Within PBEsol, the (110) facet of CoGaRuV in P4mm, #99 (t<sub>film</sub> = 6.3 Å) is found to have a mean distance to the nearest neighbour of 2.428 Å, a distance between the film's outermost nuclei of 4.719 Å and a shortest distance between two atoms of 2.322 Å. Within r²SCAN+D3(BJ)-ATM, a neutral Sb-site vacancy (V<sub>Sb</sub>) in Bi<sub>2</sub>Sb<sub>2</sub>Se<sub>3</sub>Te<sub>3</sub> in C2/m, #12 (30-atom cell, μ<sub>i</sub> = μ<sub>i</sub>(pure element)) (remark: doubtful) is found to have a defect formation energy of 2.17 eV. Within BEEF-vdW, a (110) film of Ag<sub>4</sub>Au (thickness ≈ 9 Å, indexed as {210} in the underlying cubic cell, Cu substituted for the outermost Ag) (remark: doubtful) is found to have a density of states within about 0.2 eV of the Fermi level of 0.313 states/eV per atom. Within vdW-DF3-opt1, the (100) facet of Cu<sub>3</sub>Rh in I4/mmm, #139 (t<sub>film</sub> = 5.5 Å) is found to have a work function of 5.08 eV. The (11-20) facet of ordered MgSe<sub>0.5</sub>Te<sub>0.5</sub> in R-3m, #166 (t<sub>film</sub> = 8.0 Å) was studied in TASK, where its ionization potential equals 5.15 eV. Within r2SCAN, the (11-20) facet of As<sub>2</sub>IrLa in R-3m, #166 (t<sub>film</sub> = 10.2 Å) is found to have a surface energy of 1.21 J/m². Within PBEsol+SOC, the (110) facet of MnRuSnTi in F-43m, #216 (t<sub>film</sub> = 4.3 Å) (remark: doubtful) is found to have a work function of 4.18 eV. YbCd2 in P63/mmc was studied in MACE-MPA-0 (machine-learned potential), where its energy of formation equals -0.34 eV per atom. C<sub>4</sub>HfSi<sub>2</sub>Zr in P3m1, #156 was studied in r2SCAN, where its onset of strong absorption (10 per μm) equals 1.249 eV, its reflectance at 589 nm equals 27.43 %, its refractive index at 589 nm equals 2.831, its extinction coefficient at 589 nm equals 0.963, its refractive index at 193 nm equals 2.673 and its extinction coefficient at 193 nm equals 2.093. Within r2SCAN, Co<sub>2</sub>Ni<sub>3</sub>Pt<sub>5</sub> in C2/m, #12 is found to have a net moment of 0.87 μB per atom. Within PET-MAD-S 1.6 (machine-learned potential), the (001) facet of Al<sub>2</sub>Mo in Cmcm, #63 (t<sub>film</sub> = 5.5 Å) is found to have a surface energy of 2.36 J/m². Within HSE06, Br at the Te position (Br<sub>Te</sub>) (site 2 of 2) in In<sub>4</sub>SbTe<sub>3</sub> in I4/mmm, #139 (substituted fraction x = 1/12) (remark: doubtful: it includes the strain energy of another functional's geometry) is found to have a substitution energy of -0.31 eV. B substituting for C in Mn23C6 in Fm-3m (1 in 6) was studied in PBEsol (remark: doubtful), where its density of states within about 0.4 eV of the Fermi level equals 1.135 states/eV per atom, its spin polarisation near the Fermi level equals 5.93 %, its net spin moment of the cell equals 11.51 μB and its largest spin moment on one atom equals 1.543 μB. Within revTPSS, Ag<sub>2</sub>BaGeSe<sub>4</sub> in I-42m, #121 (remark: doubtful: it includes the strain energy of another functional's geometry) is found to have an energy of formation of -0.70 eV per atom. Nb at the Zr position (Nb<sub>Zr</sub>) (16-fold site) in CoGaZr<sub>2</sub> in P2<sub>1</sub>/m, #11 (substituted fraction x = 1/16) was studied in PBEsol, where its lattice constant a equals 5.452 Å, its lattice constant b equals 3.735 Å, its lattice constant c equals 7.278 Å, its mean distance from the doped site to its 2 nearest neighbours equals 2.480 Å and its change in volume per atom equals -0.863 %. Within r²SCAN+rVV10, a neutral As-site vacancy (V<sub>As</sub>) (site 6 of 6) in Al<sub>7</sub>As<sub>6</sub>P in R3m, #160 (42 atoms/cell) is found to have a computed gap between filled and empty levels of 0.000 eV. Within LDA, Mo<sub>2</sub>Pd<sub>2</sub>TiV in Imma, #74 (remark: doubtful: it includes the strain energy of another functional's geometry) is found to have an energy of formation of -0.28 eV per atom. Within PBEsol, Mg<sub>2</sub>NSc<sub>6</sub> in Fm-3m, #225 is found to have a density of states within about 0.4 eV of the Fermi level of 1.128 states/eV per atom. Within r²SCAN+SOC, Zr4InTe8 in R-3m is found to have a density of states within about 0.4 eV of the Fermi level of 0.412 states/eV per atom. Within PBEsol, a neutral Rh vacancy (11-fold site) in SrRh6GeAs3 in P-6m2 (33-atom cell) is found to have a density of states within about 0.4 eV of the Fermi level of 0.461 states/eV per atom. Within HSE06, the (100) facet of Cu<sub>2</sub>S<sub>3</sub>Zr in C2/m, #12 (t<sub>film</sub> = 9.1 Å) is found to have a mean distance to the nearest neighbour of 2.283 Å, a distance between the film's outermost nuclei of 7.121 Å and a shortest distance between two atoms of 2.222 Å. Within PBEsol, Mg<sub>2</sub>NiS<sub>4</sub> in Imma, #74 is found to have an energy of formation of -0.76 eV per atom. Within BEEF-vdW, the (11-20) facet of GaNTi<sub>2</sub> in R3m, #160 (t<sub>film</sub> = 7.4 Å) (remark: doubtful: it includes the strain energy of another functional's geometry) is found to have a surface energy of 2.15 J/m². Within LDA, RhCo in I41/amd is found to have a density of states within about 0.2 eV of the Fermi level of 1.803 states/eV per atom, a mean Fermi velocity of 2.649 10⁵ m/s, a spin polarisation near the Fermi level of -4.47 % and a largest spin moment on one atom of 1.464 μB.